| formula | space group | theory | remark | formation energy [eV per atom] |
|---|---|---|---|---|
| tetragonal Sn2CuLi2 | I4_1/amd, No. 141 | rev-vdW-DF2 | doubtful: it includes the strain energy of another functional's geometry | -0.33 |